| Formula | Space group | Functional | Remark | Formation energy [eV per atom] |
|---|---|---|---|---|
| ordered Mo₀.₅W₀.₅Se₂ | P-6m2 | r²SCAN+D3(BJ) | - | -0.68 |
| BaPtAuGe₂ | I-4m2 | PET-OMAD-S (machine-learned potential) | - | -0.59 |
| Ti₆PtAu | Pm-3 | HSE | doubtful: it includes the strain energy of another functional's geometry | -0.52 |
| Sr₂Fe₂OS₂F₂ | I4/mmm | r²SCAN+rVV10 | - | -2.43 |